F5 Mg1 Ni1 [C2/c] was studied in r2SCAN+U, where its mean local plus induced spin moment per Ni atom equals 1 μ_B.
Ba1 Pd2 Sb2 [P4/nmm] was studied in r2SCAN meta-GGA, where its resistivity × MFP, worst axis equals 70.0 ×10⁻¹⁶ Ω m².
Fe2 Hf4 In5 [P2/m] was studied in r2SCAN meta-GGA, where its density of states at the Fermi energy equals 0.40 per eV per atom.
Within r2SCAN meta-GGA, IrPt2Al3 [P4/mmm] is found to have a density of states at the Fermi energy of 0.30 per eV per atom.
Cs2RbUCl6 [Pmmn] was studied in r2SCAN+U, where its average net Bader charge per Cs atom equals 0.90 e, its average net Bader charge per Rb atom equals 0.87 e, its average net Bader charge per U atom equals 2.12 e and its average net Bader charge per Cl atom equals -0.80 e.
Within r2SCAN meta-GGA, Y2Cu5Zn12 [R-3m] is found to have an interband part of Im ε(ω) at a photon energy of 3 eV of 14 and an interband part of Im ε(ω) at a photon energy of 5 eV of 6.4.
Within r2SCAN meta-GGA, Ni5 Sc1 [P6/mmm] is found to have a resistivity × MFP, worst axis of 11.4 ×10⁻¹⁶ Ω m² and a charge-current spin polarization Pj of 8 %.
Within r2SCAN meta-GGA, Mn3 Nb2 Ti3 [Immm] is found to have an E_form of -0.06 eV per atom.
Within r2SCAN meta-GGA, Au1 Ca4 Zn3 [Pmm2] is found to have a first-neighbor distance r(Zn–Zn) of 2.59 Å, a nearest-neighbour Au–Zn distance of 2.65 Å, a nearest-neighbour Ca–Zn distance of 3.13 Å and a nearest-neighbour Ca–Au distance of 3.14 Å.
C2H5N3NaO4PS [P-1] was studied in r2SCAN+rVV10 shifted to the HSE06 gap, where its refractive index at 589 nm at 50° to the c axis equals 1.57, its index of refraction at 27° to the b-axis for a wavelength of 589 nm equals 1.73 and its n(589 nm) at 46° from the a axis equals 1.83.
Within r2SCAN meta-GGA, NiSn2 [Fm-3m] is found to have a N(EF) with SOC of 0.37 per eV per atom.
Within r2SCAN meta-GGA, Ba2Pd6ZnBi [C2/m] is found to have a Bi 6s orbital occupancy per atom of 1.7, a band center ε_6s − EF of occupied Bi states of -11.56 eV, a Bi 6p orbital occupancy per atom of 3.6 and a band center ε_6p − EF of occupied Bi states of -3.18 eV.